First-principles data

La2NiGa10 [I4/mmm] by r2SCAN+SOC -> density of states within about 0.4 eV of the Fermi level 0.217 states/eV per atom
CsCrVCl6 [P312], (11-20)-oriented surface, film thickness 6.2 Å by DFT-PBEsol -> electron affinity 4.78 eV
PdNiIn2Bi [P3m1] by DFT-r2SCAN -> density of states within about 0.2 eV of the Fermi level 0.467 states/eV per atom
Ba2CP2Br2 [C2/m] by DFT-r2SCAN -> formation energy -1.37 eV/atom